Calculated properties

We ran r2SCAN on r2SCAN+rVV10 geometries on a surface O atom (bonded to H and Zn, and to Sn of the adsorbate; donating an H bond to O; 0.5 Å above the adsorbate-free surface's top heavy atom) beside the adsorbed product of the step O-H* + Sn(NMe2)4 → O-Sn(NMe2)3* + HNMe2 on hydroxylated wurtzite ZnO(0001) with a bridging OH density of 5.6 × 10¹⁴ cm⁻² (coverage 0.92 × 10¹⁴ cm⁻²) (remark: the slab has an unscreened polarization field; the product may have lower forms) and found that its atoms-in-molecules (AIM) charge on O in the ground state is -1.33 e and its Bader charge on O in the core-hole state, including the charge of the hole is -0.85 e. When CHCO(ads) on Mo(321) is calculated with rev-vdW-DF2 (remark: this method missed its lab check), the formation energy E_f with respect to gaseous CH4, H2O and H2 is 0.94 eV.